Simulation summary

rev-vdW-DF2 run on Sn2Ge2SeS3, sheet finished: energy of mixing from SnGeSe2 and SnGeS2 as such sheets = 12.75 meV/atom